TaC (10-18) (space group P6_3/mmc, hexagonal); r2SCAN; surface energy 2.65 J/m2 [lab value: TaC (phase not stated): mean surface energy 1.29 J/m² (1373 K)]
CsYAgTe3 (space group Cmcm, orthorhombic); r2SCAN; least plasma energy over polarisations 0.28 eV; ratio of the second-greatest to the greatest of the three principal plasma energies 0.87; share of sunlight that a flat surface absorbs 72 %; plasmonic quality −ε1/ε2 at 1550 nm 0.69; reflectance at 1550 nm 57 %; contrast of the reflectance between polarisations at 1550 nm 57 points
Ru2VGa (space group Fm-3m), spin-orbit: if heavy; r²SCAN with the coupling to phonons; Sommerfeld coefficient γ in r2SCAN, with any correction for spin-orbit coupling 1.40 mJ/(mol K²)
Sb6Te13 (space group P-3m1), element: Te; r²SCAN, with a core hole; mean Te 3d5/2 binding energy with a core hole 572.32 eV; range of the Te 3d5/2 binding energies over the sites 2.15 eV